ScAl (space group Pm-3m, No. 221), free-standing [110] nanowire (d = 0.64 nm), 8 atoms per repeat, as Al4Sc4 by r2SCAN (remark: this method missed its lab check on elements' work functions; magnetic here, unlike the bulk, perhaps spuriously) → workfunction ϕ 3.22 eV
a shorted capacitor of tetragonal (P4mm) BaTiO3 (001) on SrO-ended SrRuO3(001) and under Al(001), 17 cation planes thick, ending in TiO2, cubic perovskite SrRuO3 and fcc Al strained to fit the film, abrupt single-domain model, polarized away from the top interface, reached by spontaneous reversal from the opposite polarity by r2SCAN+rVV10 (remark: not checked against measurements; an electrode reconstructed; carriers spilled into the film in r2SCAN+rVV10, so barriers and fields reflect a pinned band edge, not the interface) → out-of-plane electric field E_z inside the film (negative if antiparallel to P) 1.3 MV/cm
Cl-terminated Si(100)-(2×1) (one Cl per dimer atom), F atom (in F5Ta; bonded to Ta; F-Ta 1.83 Å) of reacted TaF5 (turned into ClF5Ta (with Cl from the slab, on Si)), coverage 0.85 per nm² by r2SCAN+rVV10 (remark: other products may be lower) → height above the topmost non-hydrogen atom of the adsorbate-free surface 3.5 Å
gaseous AsH2(hmds), name: (bis(trimethylsilyl)amino)arsine by G0W0@ωB97X-D3(BJ)//ωB97X-D3(BJ) → binding energy of occupied level 7, counted from the highest, with levels of like energy grouped 12.9 eV, binding energy of occupied level 8, counted from the highest, with levels of like energy grouped 13.5 eV, binding energy of occupied level 9, counted from the highest, with levels of like energy grouped 13.8 eV, binding energy of occupied level 10, counted from the highest, with levels of like energy grouped 14.3 eV, binding energy of occupied level 11, counted from the highest, with levels of like energy grouped 14.7 eV, binding energy of occupied level 12, counted from the highest, with levels of like energy grouped 15.1 eV
GaP (space group F-43m, No. 216), Ga PKA, bonded to 4 P, 144-atom cell at 0 K, kicked along [0.34 0.92 -1], 49° from pointing at a bonded neighbour, on a line that passes 1.0 Å from the Ga atom 3.7 Å ahead, one trajectory after a recoil of 11.9 eV by r2SCAN molecular dynamics → potential energy relative to the perfect crystal at 59.97 fs 7.44 eV, potential energy relative to the perfect crystal at 89.34 fs 8.58 eV, potential energy relative to the perfect crystal at 131.08 fs 9.22 eV, potential energy relative to the perfect crystal at 193.69 fs 9.52 eV, potential energy relative to the perfect crystal at 292.82 fs 9.21 eV, potential energy relative to the perfect crystal at 433.7 fs 8.32 eV
amorphous InGaZnO₄ generated with a cooling rate of 3 K/ps, In atom (neighbours O at 2.05, 2.14, 2.15, 2.15 and 2.31 Å; nearest metal Zn at 2.97 Å; 2.11 Å from the defect) with the most spin in its sphere at an O vacancy with one H 2.5 Å away (charge 0; as H on metal; the missing O was bonded to 3 In; the metals nearest to the vacant site are In at 2.1 Å, In at 2.1 Å, In at 2.2 Å, Zn at 2.9 Å and Ga at 3.5 Å) by HSE06 on r2SCAN geometries (remark: a learned potential made the glass; it may ionize in a larger cell; this form is never the stable one in HSE06) → s-channel spin population in the atom's projector augmented-wave sphere 0.044 electrons, p contribution to the atom's net spin in its projector augmented-wave (PAW) sphere 0.036 electrons, n_d↑ − n_d↓ in the atom's PAW sphere 0.012 electrons
a-HfO₂ terminated by OH at an areal density of 6.7 nm⁻², band of the bend of OH bonded to two Hf (the highest in wavenumber of 4 such; one mode per cell) at the reacting site after the step O-H* + MoO2Cl2 → O-MoO2Cl* + HCl, 1.2 nm² cell by rev-vdW-DF2 (remark: not checked against measurements; one small patch, and a learned potential made the glass; the product may have lower forms) → IR intensity per cell with the field normal to the surface 16 km/mol
SiO₂(101) (α-cristobalite, 4.9 single silanols/nm²), reaction O-GeCl3* + NH3 → O-GeCl2(NH2)* + HCl (co-reactant's ligand exchange; following O-H* + GeCl4 → O-GeCl3* + HCl; the grafted Ge is bonded to one O of the surface), 1.63 nm² cell by r2SCAN+rVV10 (remark: not checked against measurements) → adsorption energy prior to reaction (negative values indicate binding) -0.90 eV, energy of the separated products relative to the separated reactants 0.20 eV, relative energy of the adsorbed product state before desorption (separated reactants = 0) -0.29 eV, energy of desorption of the volatile reaction product 0.49 eV
adsorbed Rh(CH₂CHCH₂)₂ on Rh(100) by rev-vdW-DF2 → intramolecular Rh–H bond length of the adsorbed species 1.92 Å
Ni impurity in a Σ3(110) twist boundary of BCC Mo, substituting for Mo, 1.19 solute atoms per nm² by r2SCAN → min. Ni-Mo interatomic distance, d_min 2.64 Å, Bader charge of the Ni solute -0.51 e, normal expansion relative to the clean grain boundary -0.04 Å
gaseous P(OMe)2, name: dimethoxophosphorus by G0W0@ωB97X-D3(BJ)//ωB97X-D3(BJ) (remark: not checked against measurements) → binding energy of occupied level 7, counted from the highest, with levels of like energy grouped 12.7 eV, binding energy of occupied level 8, counted from the highest, with levels of like energy grouped 12.9 eV, binding energy of occupied level 9, counted from the highest, with levels of like energy grouped 13.3 eV, binding energy of occupied level 10, counted from the highest, with levels of like energy grouped 13.6 eV, binding energy of occupied level 11, counted from the highest, with levels of like energy grouped 15.6 eV, binding energy of occupied level 12, counted from the highest, with levels of like energy grouped 15.9 eV
polar Pca2₁ phase of ZrO₂ with 3.12 cat.% Zn and compensating vacancies on 1.56% of O sites, (111) film at 0% biaxial strain, one quasi-random Zr31ZnO63 cell, uniform polarization reversal with oxygen crossing the cation planes, through Pbcm by r2SCAN+rVV10 → average volume per cation in the transition-state structure 33.38 Å3, computed band-gap energy (at the transition state) 3.68 eV
2H-phase MoS₂ (P63/mmc) with 1% O-for-S substitution (dopant concentration 3.7×10²⁰ cm⁻³), bulk layered crystal, periodic array of neutral dopants, at the undoped r2SCAN+rVV10 lattice, no spin-orbit coupling by LAK on r2SCAN+rVV10 geometries (remark: not checked against measurements) → conduction electron group velocity as a fraction of the undoped band's at the filling level for one electron per dopant atom, corrected for folding by the dopant superlattice 0.97, Bloch spectral weight of the unfolded CB where E_F would lie if each dopant donated one electron 98 %, relative O weight in conduction-band states at the one-electron-per-dopant filling level 0.2 %, wavefunction weight of the undoped conduction band on the replaced atom, at the nominal Fermi level for one electron per impurity atom 0.3 %
dissociation of SiI₂N(C(CH₃)(NCH₃))(CH₃)* into Me-amd* and SiI₂* on Co/Si-terminated CoSi₂(110), Me-amd: N,N'-dimethylacetamidinate by rev-vdW-DF2 → stretched N-Si bond length in the TS geometry (bond breaking) 2.43 Å, modulus of the imaginary harmonic frequency of the transition structure on a rigid slab 136 cm^-1, q_ads(TS), net Bader charge -0.44 e, ZPVE correction to the forward barrier height -0.01 eV
isolated Sb atom on TiN(111) capped with a complete layer of O on the lattice sites of the next N layer by r2SCAN+rVV10 (remark: an idealized termination) → shortest distance to an O atom at the transition state of the lowest-barrier hop 2.03 Å, z_TS − z_top(clean) for the lowest-barrier hop 1.56 Å, Bader charge at the transition state for the most favourable hop 1.62 e, abs(μ_spin) on the adatom (Hirshfeld, easiest-hop saddle) 0.40 Bohr magnetons
GaAs, nearest-neighbor Sn_Ga–Hᵢ pair, charge +1, spin 1/2, about C3v symmetry, nucleus: As with 4 Ga at 2.45 Å, 6.22 Å from the atom with the most spin, mean of 3 alike by PBEsol on HSE06 geometries (remark: this charge is never the stable one) → C_Q(⁷⁵As) 6.38 MHz, Voronoi spin population of the atom 0.020 electrons
polar Pca2₁ ZrO₂ with cation-site fractions of 3.12% Ba and 3.12% Mo, stress-free, one quasi-random Zr30BaMoO64 cell by r2SCAN+rVV10 → mean Born charge of barium 2.94 e, mean Born charge of zirconium 5.40 e, mean Born charge of molybdenum 6.41 e, mean Born charge of oxygen -2.68 e
cuprite (Cu₂O), nearest-neighbor N_O–Hᵢ pair, charge 0, Cs symmetry, local vibrational mode: the highest of 5, mainly a stretch of N-H by r2SCAN (remark: the structure may be metastable in r2SCAN) → fraction of the mode's kinetic energy localized on the defect's H atom 0.94, fraction of the mode's kinetic energy localized on the defect's N atom 0.07, angle between ⟨100⟩ and the displacement of the defect H atom 18 degrees
the reaction Al(N(CH3)2)(EtCp)* → Al(N(CH3)2)* + (EtCp)* on Al-terminated Ni2Al3(10-11) by rev-vdW-DF2 → stretched Al-C bond length in the TS geometry (bond breaking) 2.68 Å, modulus of the imaginary harmonic frequency of the transition structure on a rigid slab 61 cm^-1, q_ads(TS), net Bader charge -2.30 e, ZPVE correction to the forward barrier height -0.01 eV
bare (110) surface of RuO₂, ordered monolayer of the alcohol C4H10O (R-OH → RO* + H*, R = butyl, H* on a surface anion), 3.4 molecules per nm², 2 per cell by optB88-vdW on rev-vdW-DF2 geometries (remark: this kind of calculation missed its lab check; r2SCAN+rVV10's magnetism here may be an artefact; such changes were mostly too negative; noisy by about 0.05 eV; without spin, though the layer may be magnetic) → work-function modification Δϕ due to the coating -0.60 eV
aqueous [Sn(C5H7O2)(OH)(H2O)], distorted seesaw, singlet, ligand bound by 2 carbonyl O; ligand, in any protonation state: acetylacetonate by ωB97M-V/SMD//B3LYP-D4 with no outer waters → HOMO level -8.863 eV, E_LUMO (possibly a diffuse state) 0.611 eV, implicit-solvent free energy of solvation -67.4 kJ mol⁻¹, dipole moment 5.45 D
non-crystalline In-Ga oxide of metal composition In:Ga = 3:1, In atom (bonded to 6 O; to 5 O without the defect; 3.76 Å from the defect) at interstitial H (charge -1; as H on metal; nearest metals Ga at 1.6 Å, In at 2.4 Å, In at 3.1 Å, In at 3.3 Å and Ga at 3.6 Å) by LAK on r2SCAN geometries (remark: such values missed their lab check, which had only other elements; a learned potential made the glass; usually not the lowest form at this charge; includes a lasting rearrangement of the glass) → ¹¹⁵In nuclear quadrupole coupling constant (C_Q) 223 MHz
GaF₃(01-12) surface with one added formula unit of GaF₃, ligand transfer F* + HCl → Cl* + HF, which hands Cl to the added Ga atom (originally bonded to 6 F), 2.01 nm² cell by r2SCAN+rVV10 (remark: this method missed its lab check on barriers; a barrierless path may exist; a surface atom is also pulled from its site; the saddle may be that of another motion) → barrier height measured from the adsorbed state 0.35 eV, transition-state energy vs. reactants at infinite separation 0.06 eV, reverse reaction barrier with the products still adsorbed 1.39 eV
non-crystalline Ga-Zn oxide of metal composition Ga:Zn = 1:1, Ga atom (bonded to 4 O; 3.43 Å from the defect) at interstitial H (charge -1; as a hydroxyl; nearest metals Zn at 2.4 Å, Zn at 2.4 Å, Zn at 2.5 Å, Zn at 2.6 Å and Ga at 2.7 Å) by r2SCAN (remark: not checked against measurements; a learned potential made the glass; metals trap two of the electrons; includes a lasting rearrangement of the glass; without the cell's charged background, about 0.2 eV higher per unit of positive charge; with the core hole its sign may differ) → initial-state Ga 1s core-level binding energy shift relative to the Ga average in the defect-free film 0.21 eV, initial-state gallium 1s core-electron binding energy minus that of the same atom without the defect -0.15 eV